Calculated properties

r2SCAN meta-GGA run on MnGa5 (I4/mcm) finished: ΔHf = -0.03 eV/atom
r²SCAN+rVV10 run on Rb2UTaS6 (R-3m) finished: total magnetic moment per atom = 0.00 μB/atom
r2SCAN meta-GGA run on Nb4SnGeC2 (P-6m2), 119Sn Mössbauer spectrum finished: δIS (Sn, rel. to CaSnO3 or SnO2) = 1.97 mm/s, Sn quadrupole splitting = 2.09 mm/s, principal component of the electric field gradient at the tin site = -25.2 ×10²¹ V/m², asymmetry parameter η of the Sn EFG tensor = 0.00
r2SCAN meta-GGA run on Fe13Si3 (Pm-3m) finished: magnetisation μ0M = 2.00 T, spin polarization at EF = -51 %
r²SCAN+rVV10 run on K2TlHgBr5 (Cmc21) finished: calculated electronic band gap = 2.00 eV
r²SCAN+rVV10 run on Pb2SnSe3 (Immm), 119Sn Mössbauer spectrum finished: δIS (Sn, rel. to CaSnO3 or SnO2) = 3.76 mm/s, Sn quadrupole splitting = -0.02 mm/s, principal component of the electric field gradient at the tin site = 0.24 ×10²¹ V/m², asymmetry parameter η of the Sn EFG tensor = 0.20
r2SCAN meta-GGA run on TiNiZn3 (Pm-3m) finished: electronic DOS at the Fermi energy = 0.39 per eV per atom
r2SCAN meta-GGA run on ScCu4ZnAl2 (P4/mmm) finished: elastic tensor component C11 = 218 GPa, elastic tensor component C12 = 36.1 GPa, elastic tensor component C13 = 113 GPa, elastic tensor component C33 = 128 GPa, elastic tensor component C44 = 76.4 GPa, elastic tensor component C66 = 33.2 GPa